DFT results

Crystal  Space group  System  Method  Smallest-magnitude principal value of the ¹⁷O hyperfine tensor [MHz]  Intermediate-magnitude principal value of the ¹⁷O hyperfine tensor [MHz]  ¹⁷O principal hyperfine coupling constant (largest in magnitude) [MHz]  Core-polarization contribution to the ¹⁷O isotropic hyperfine coupling constant [MHz]
monoclinic HfO2  #14  Os substitutional on Hf (Os_Hf), charge -1, spin 1/2, about C1 symmetry, nucleus: O with 3 Hf at 2.13 to 2.24 Å and 1 Os at 2.21 Å, 2.21 Å from the atom with the most spin  DFT-HSE06  -2.44  -3.32  -9.39  0.55